crystal; symmetry; system; method; result
CoNi2InSb; P-6m2; neutral native indium interstitial (In_{i}), 30-atom cell; SCAN; D(E) averaged from about 0.4 eV below to about 0.4 eV above EF 0.757 states/eV per atom
δ′-niobium nitride; P63/mmc; nitrogen-site arsenic (As_{N}), 1 in 18; r2SCAN; D(E) averaged from about 0.4 eV below to about 0.4 eV above EF 0.222 states/eV per atom
CsPrZnTe3; Cmcm; tellurium-site sulfur (S_{Te}) (6-fold site), 16.7% S; PBEsol; "D(E) averaged from about 0.4 eV below to about 0.4 eV above EF 0.950 states/eV per atom; spin polarization near the Fermi level 99.77 %; total spin moment per cell 4 μB; maximum local spin moment 2.030 μB"
BaPtAuAs2; Cmme; barium-site strontium (Sr_{Ba}), 1 in 6; r²SCAN+SOC; D(E) averaged from about 0.4 eV below to about 0.4 eV above EF 0.290 states/eV per atom
NbV2Ga2; P4/mbm; neutral antisite vanadium on the niobium sublattice, 30-atom cell; HSE06; D(E) averaged from about 0.4 eV below to about 0.4 eV above EF 0.412 states/eV per atom
Pt8In2P; Cmmm; indium-site tin (Sn_{In}), 1 in 6; HSE06; D(E) averaged from about 0.4 eV below to about 0.4 eV above EF 0.307 states/eV per atom
TaW3Se6Te2; P3m1; tellurium-site arsenic (As_{Te}) (next to 3 Ta), 1 in 6; HSE06+D3(BJ); D(E) averaged from about 0.4 eV below to about 0.4 eV above EF 0.203 states/eV per atom
TaNbMo4P6; P-6m2; neutral antisite molybdenum on the niobium sublattice (Mo_{Nb}), 48-atom cell; PBEsol; D(E) averaged from about 0.4 eV below to about 0.4 eV above EF 0.420 states/eV per atom